Simulation summary

C14 Laves phase Mg₂Cu₃Si | DFT (r2SCAN) | theoretical band gap 0.00 eV
rhombohedral CaY₆Nb₆O₁₈ (No. 148) | hybrid DFT (HSE06) | theoretical band gap 2.24 eV